Formula & Case & Method & Remark & out-of-plane IR intensity per cell [km/mol] \\
\hline
(101) surface of α-cristobalite SiO₂ with 4.9 Q³ silanols/nm² & band of the antisymmetric Mo-Cl stretch of Cl bonded to Mo (one mode per cell) at the reacting site after the step O-MoCl4* + AlEt3 → O-MoEtCl3* + AlEt2Cl (earlier: MoCl5 binds at O-H and loses Cl as HCl), slab model with a cell area of 1.6 nm² & rev-vdW-DF2 & not checked against measurements; the product may have lower forms; less sure, as it couples to atoms that were held & 2.9 \\